Calculated properties

We ran hybrid DFT (HSE06) on a N dopant on an O site in rhombohedral AlLaO3 (R-3c, no. 167) (energetically preferred configuration in each charge state) (remark: rough, as the host's stress is far from linear; not checked against measurements) and found that its ΔV_rel (q = -1, E_F = E_V) is 2.9 Å3, its trace of the relaxation volume tensor for q = -1, E_F at the CBM is 4.4 Å3, its dΔE_f/dε for (001) in-plane biaxial strain (positive in tension), q = -1, ε_F = 0 at the VBM is -46 meV/%, its rate of change of the formation energy with uniaxial-stress tensile strain along [100], q = -1, Fermi energy at the valence band edge, lowest value over orientations is -32 meV/% and its upper limit over orientations of the formation energy vs. tensile strain slope, uniaxial stress along [100], charge -1, Fermi energy at the valence band edge is 34 meV/%.